Simulation summary

r2SCAN meta-GGA predicts that Ti6CoGa2 (space group #189) has a V/N of 15.8 Å³/atom.